{"compound": "Fe5Ge", "space_group": "P-3m1", "method": "BEEF-vdW", "cell volume per atom [Å3/atom]": 11.9}
{"compound": "Ga3B4N4P3", "space_group": "R3m", "system": "at 4.5 GPa", "method": "r2SCAN+rVV10", "cell volume per atom [Å3/atom]": 10.8}
{"compound": "PdTiSi", "space_group": "P6̄2m", "method": "HSEsol", "cell volume per atom [Å3/atom]": 14.3}
{"compound": "PdCoSrO₆", "space_group": "P3̄1m", "method": "CHGNet 0.3.0 (machine-learned potential)", "cell volume per atom [Å3/atom]": 13.4}
{"compound": "Sr2RhZnN", "space_group": "P4/mmm", "method": "r2SCAN meta-GGA", "cell volume per atom [Å3/atom]": 22.1}
{"compound": "CdSr2MnO5", "space_group": "Immm", "method": "GGA-PBEsol", "remark": "not the ground state", "cell volume per atom [Å3/atom]": 13.3}
{"compound": "V₂O", "space_group": "P3̄m1", "method": "SevenNet-l3i5 (machine-learned potential)", "remark": "doubtful: it relaxed to a cell whose proportions differ from the given one's by over 8%", "cell volume per atom [Å3/atom]": 12.8}
{"compound": "Ni₄Zr₃", "space_group": "I4/mmm", "method": "GGA-PBEsol", "cell volume per atom [Å3/atom]": 15.1}
{"compound": "Mg3S2Se", "space_group": "Cm", "method": "HSE06 hybrid DFT", "cell volume per atom [Å3/atom]": 23.8}
{"compound": "Pb₄GeS₂Se₃", "space_group": "R3̄m", "system": "-1% biaxial strain in the (11-20) plane", "method": "HSE06 hybrid DFT", "cell volume per atom [Å3/atom]": 26.4}
{"compound": "B₂PAs", "space_group": "I4̄2d", "method": "r2SCAN+rVV10", "cell volume per atom [Å3/atom]": 12.6}
{"compound": "CuCs₂Cl₃Br", "space_group": "I4mm", "method": "r2SCAN meta-GGA", "cell volume per atom [Å3/atom]": 31.4}